Within DFT-PBEsol, a (100) film of Ru3CoAl4 (about 8 Å thick ({110} on the underlying cubic axes), with Ni for the outermost Al) (remark: doubtful) is found to have a net magnetic moment of 0.01 μB per atom.
Within DFT-HSE06, Ru2Co2NiAl5 (Amm2, no. 38) is found to have a net magnetic moment of 0.07 μB per atom.
Within DFT-PBEsol, Cs4RuO4 (C2/m) is found to have a net magnetic moment of 0.22 μB per atom.
Within DFT-PBEsol, Y5IrRhO12 (C2) is found to have a net magnetic moment of 0.05 μB per atom.
Within DFT-PBEsol, a (010)-oriented SrCuMnTe3 surface (P21/m, no. 11) (8.3 Å thick layer) is found to have a net magnetic moment of 0.67 μB per atom.
Mg2NiS2O2 (Cmmm, no. 65) was studied in DFT-r2SCAN, where its net magnetic moment equals 0.16 μB per atom.
a (010)-oriented LiVTiSe4 surface (Cm, no. 8) (8.7 Å thick layer) was studied in DFT-HSE06 (remark: doubtful), where its net magnetic moment equals 0.17 μB per atom.
Within DFT-PBEsol, NaPrO2 (I41/amd, no. 141) is found to have a net magnetic moment of 0.50 μB per atom.
Within DFT-PBEsol, Co2Pt3 (I4/mmm) is found to have a net magnetic moment of 0.98 μB per atom.
a (10-10)-oriented Ta2Mn3Si surface (P63/mmc, no. 194) (12.5 Å thick layer) was studied in HISS (remark: doubtful: the cells may be in different spin or electronic states, so their differences needn't come from the stated change), where its net magnetic moment equals 1.22 μB per atom.
Within DFT-PBEsol, a (11-20)-oriented RuCo3Cu surface (R3m, no. 160) (5.1 Å thick layer) is found to have a net magnetic moment of 1.04 μB per atom.
a (001)-oriented FeNb2O6 surface (C2/m, no. 12) (6.0 Å thick layer) was studied in r²SCAN+rVV10, where its net magnetic moment equals 0.44 μB per atom.